Task: estimate the hybrid DFT (HSE06) result for AlB3As4 [P-43m, #215].
Answer: calculated energy gap 1.56 eV

Task: estimate the HSE06@PBE result for SnGeSi2O8 [P3] (at 4 GPa).
Answer: calculated energy gap 4.96 eV

Task: estimate the DFT (PBEsol) result for ZrHfO4 [P21/c, #14] (ε_biax = +3% in the (001) plane).
Answer: avg. in-plane stress (+ = tension) 9.287 GPa

Task: estimate the PET-OMAD-S (machine-learned potential) result for Sc2YN3 [P2/m, #10].
Answer: K_0 187 GPa